Calculated properties

r2SCAN+rVV10 run on amorphous Si₃N₄ with 4.3 × 10¹⁴ F/cm² and 4.3 × 10¹⁴ NH/cm², etch step (*N)SiF3 + CH3F(g) → *N(CH3) + SiF4(g) (CH3F breaking the last Si-N back bond; once the site has reacted with 2 HF), four-coordinate Si site, Si-F = 1.57/1.58/1.58 Å and Si-N = 1.67 Å in the initial state, 1.67 Å bond dissociates, 1.16 nm² periodic cell (remark: not checked against measurements; one patch of a glass that a learned potential made; one site of one small amorphous model; the surface is metastable, as it has a lower form) finished: adsorption energy before reaction (negative if bound) = -0.44 eV
HSE06-D3(BJ)//r2SCAN+rVV10 with a ωB97M-V cluster correction run on α-cristobalite SiO₂(101) at a hydroxyl coverage of 4.9 nm⁻² (one OH per silanol Si), reaction O-SiCl3* + H2O2 → O-SiCl2(OOH)* + HCl (co-reactant's ligand exchange; following O-H* + SiCl4 → O-SiCl3* + HCl; the grafted Si is bonded to one O of the surface), 1.63 nm² surface cell (remark: not checked against measurements) finished: adsorption energy before reaction (negative if bound) = -0.60 eV, reaction energy (from the separated reactants to the separated products) = -0.03 eV, reaction energy (from the separated reactants to the adsorbed products, before desorption) = -0.48 eV, desorption energy of the gaseous product = 0.45 eV